DFT results

Compound, Symmetry, Case, Theory, Remark, Result
gallium phosphide (GaP), "P63mc, #186", IDB* configuration of the (11-20) inversion domain boundary, DFT-r2SCAN, not checked against measurements, fault energy per unit area 297 mJ/m²
rhenium (Re), "P63/mmc, #194", extrinsic stacking fault (ESF) on (0001), LDA on r2SCAN geometries, not checked against measurements, fault energy per unit area 399 mJ/m²
boron nitride (BN), "P63mc, #186", IDB* configuration of the (11-20) inversion domain boundary, LDA on r2SCAN geometries, not checked against measurements, fault energy per unit area 999 mJ/m²
zinc sulphide (ZnS), "P63mc, #186", "Holt IDB on the (10-10) plane, after sliding sideways from the ideal structure", DFT-r2SCAN, not checked against measurements, fault energy per unit area 2294 mJ/m²
aluminum antimonide (AlSb), "F-43m, #216", "(112) antiphase boundary, mean of two inequivalent boundaries", HSE06 on r2SCAN geometries, "not checked against measurements; the two boundaries charge each other, so it depends on their spacing", fault energy per unit area 593 mJ/m²
GaN, P63mc, "inversion domain boundary of the type IDB* on (10-10), under 2% compressive biaxial strain in the plane", LDA on r2SCAN geometries, not checked against measurements, fault energy per unit area 431 mJ/m²
indium arsenide (InAs), "F-43m, #216", "(110) antiphase boundary, after sliding sideways from the ideal structure, with 10×10²⁰ free electrons per cm³", PBEsol on r2SCAN geometries, not checked against measurements, fault energy per unit area 342 mJ/m²
deformation-type intrinsic stacking fault (I2) on (0001) in a random hcp Ru0.917Pt0.083 alloy, -, without segregation, DFT-r2SCAN, this method missed its lab check, SFE 509 mJ/m²
zinc oxide (ZnO), "P63mc, #186", "IDB* configuration of the (10-10) inversion domain boundary, under 3% tensile strain along the plane's normal, counting the work against that constant stress", DFT-r2SCAN, not checked against measurements, fault energy per unit area 130 mJ/m²
silicon carbide (SiC), "P63mc, #186", "(2,3) stacking fault on (0001), 6H polytype, Zhdanov numbers counted towards the Si face", HSE06 on r2SCAN geometries, not checked against measurements, fault energy per unit area -0.3 mJ/m²
IrAl, "Pm-3m, #221", "(110) antiphase boundary, with a shift of 1/2[1-11], after sliding sideways from the ideal structure", DFT-r2SCAN, this method missed its lab check, fault energy per unit area 576 mJ/m²
ZnTe, F-43m, "inclusion of four hexagonally stacked layers on (111), both faces together", HSE06 on r2SCAN geometries, not checked against measurements, fault energy per unit area 36.5 mJ/m²